Computed values

Q: What does r2SCAN + Landauer transport give for P at the Σ5 (210)[001] symmetric tilt grain boundary in fcc Cu (substituting for Cu, 7.0 solute atoms per nm²) (remark: this method missed its lab check on pure metals' clean boundaries; the solute changed the boundary's structure; may not be converged)?
A: The increase in resistance-area product over the clean boundary is 0.681 fΩ m², the specific resistance is 0.822 fΩ m², the average electron reflection coefficient is 48.8 % and the ballistic Landauer conductance per unit area is 0.5934 ×10¹⁵ S/m².

Task: estimate the LAK + Landauer transport result for the hcp Ru (10-11)[1-210] symmetrical tilt grain boundary containing Sn (taking the place of ruthenium atoms, 1.52 solute atoms per square nanometre) (remark: the same calculation in r2SCAN missed its lab check on pure metals' clean boundaries; may not be converged).
Answer: increase in resistance-area product over the clean boundary 0.217 fΩ m², specific resistance 0.505 fΩ m², average electron reflection coefficient 45.1 % and ballistic Landauer conductance per unit area 0.8941 ×10¹⁵ S/m²

Q: What does PBEsol + Landauer transport give for Mn at the Σ = 5 (310)[001] symmetric tilt grain boundary in bcc Mo (taking the place of molybdenum atoms, 6.37 solute atoms per square nanometre) (remark: the same calculation in r2SCAN missed its lab check on pure metals' clean boundaries; the functionals differ widely on the added resistance; what a magnetic solute adds depends strongly on the functional; the functionals differ on the solute's moment; may not be converged)?
A: The increase in resistance-area product over the clean boundary is 0.116 fΩ m², the specific resistance is 0.754 fΩ m², the average electron reflection coefficient is 48.8 % and the ballistic Landauer conductance per unit area is 0.6472 ×10¹⁵ S/m².

Q: What does PBEsol + spin-orbit coupling + Landauer transport give for O at the Σ3 (111)[1-10] symmetric tilt grain boundary in bcc W (interstitial, 5.75 solute atoms per nm²) (remark: the same calculation in r2SCAN missed its lab check on pure metals' clean boundaries; the functionals differ widely on the added resistance; may not be converged)?
A: The increase in resistance-area product over the clean boundary is 0.14 fΩ m², the specific resistance is 1.58 fΩ m², the average electron reflection coefficient is 55.6 % and the ballistic Landauer conductance per unit area is 0.3516 ×10¹⁵ S/m².

Q: What does PBEsol + Landauer transport give for a (101) twin grain boundary in MnP-type NiSi decorated with interstitial B atoms (boundary loaded with 0.99 solute atoms per nm²) (remark: the same calculation in r2SCAN missed its lab check on pure metals' clean boundaries; a lower structure may exist; may not be converged)?
A: The increase in resistance-area product over the clean boundary is -0.2 fΩ m², the specific resistance is 1.40 fΩ m², the average electron reflection coefficient is 47.0 % and the ballistic Landauer conductance per unit area is 0.3349 ×10¹⁵ S/m².

Q: What does PBEsol + Landauer transport give for Sn on the Al site at the Σ3 (112)[1-10] symmetric tilt grain boundary of CsCl-type NiAl (boundary loaded with 4.98 solute atoms per nm²) (remark: the same calculation in r2SCAN missed its lab check on pure metals' clean boundaries; may not be converged)?
A: The increase in resistance-area product over the clean boundary is 0.050 fΩ m², the specific resistance is 0.331 fΩ m², the average electron reflection coefficient is 25.8 % and the ballistic Landauer conductance per unit area is 0.7794 ×10¹⁵ S/m².

Q: What does r2SCAN + Landauer transport give for Al substituting for Sc at the Σ5 (310)[001] symmetric tilt grain boundary in L12 Al3Sc (1.89 solute atoms per nm²) (remark: this method missed its lab check on pure metals' clean boundaries; may not be converged)?
A: The increase in resistance-area product over the clean boundary is -0.12 fΩ m², the specific resistance is 1.68 fΩ m², the average electron reflection coefficient is 49.2 % and the ballistic Landauer conductance per unit area is 0.2937 ×10¹⁵ S/m².

Q: What does PBEsol + Landauer transport give for N at the Σ9 (221)[1-10] symmetric tilt grain boundary in fcc Rh (interstitial impurity, 1.15 impurity atoms per nm²) (remark: the same calculation in r2SCAN missed its lab check on pure metals' clean boundaries; may not be converged)?
A: The increase in resistance-area product over the clean boundary is 0.032 fΩ m², the specific resistance is 0.439 fΩ m², the average electron reflection coefficient is 49.7 % and the ballistic Landauer conductance per unit area is 1.131 ×10¹⁵ S/m².

Q: What does PBEsol + spin-orbit coupling + Landauer transport give for Ru at the Σ5 (210)[001] symmetric tilt grain boundary in fcc Ir (substituting for Ir, 3.03 solute atoms per nm²) (remark: the same calculation in r2SCAN missed its lab check on pure metals' clean boundaries; the solute hardly binds there; the solute's site lies off the boundary plane; may not be converged)?
A: The increase in resistance-area product over the clean boundary is 0.064 fΩ m², the specific resistance is 0.560 fΩ m², the average electron reflection coefficient is 52.3 % and the ballistic Landauer conductance per unit area is 0.9332 ×10¹⁵ S/m².

Q: What does LDA + Landauer transport give for Mn substituting for Ru at the Σ3 (112)[1-10] symmetric tilt grain boundary in CsCl-type RuAl (2.29 solute atoms per nm²) (remark: the same calculation in r2SCAN missed its lab check on pure metals' clean boundaries; what a magnetic solute adds depends strongly on the functional; may not be converged)?
A: The increase in resistance-area product over the clean boundary is 0.285 fΩ m², the specific resistance is 0.904 fΩ m², the average electron reflection coefficient is 55.3 % and the ballistic Landauer conductance per unit area is 0.6118 ×10¹⁵ S/m².